Computed values

An yttrium substitutional on calcium (16-fold site) in Ga7Au2Ca3 (C2/m) (1-in-9 replacement) was studied in SevenNet-0 (machine-learned potential), where its substitution energy equals -0.2 eV.
Si substituting for Ge (next to 4 Ir and 5 Ni) in IrNi3Ge2 (Pmc21) (1 in 8) was studied in r2SCAN+rVV10, where its substitution energy equals -1.0 eV.
Within r2SCAN, a neutral titanium-on-platinum antisite defect in PtTi (P4/mmm) (32-atom cell, Ti-rich growth conditions) is found to have a formation energy of -0.3 eV.
SnRhCoSc (Pmmm) was studied in AM05, where its theoretical band gap equals 0.0 eV.
Within r2SCAN+D3(BJ), a 2D form of Ge2PtSe2Te2 (C2/m) (3L) is found to have an electron affinity of 5.0 eV.
NaBa3SbO6 (R-3c) was studied in LDA, where its theoretical widest gap near the Fermi level equals 2.915 eV and its theoretical gap between filled and empty levels equals 2.915 eV.
PtTiSeSTe2 (P1) was studied in optB88-vdW, where its density of states within about 0.4 eV of the Fermi level equals 0.277 states/eV per atom.
lautite (CuAsS) (Pnma) was studied in HSE12s, where its density of states within about 0.4 eV of the Fermi level equals 0.012 states/eV per atom.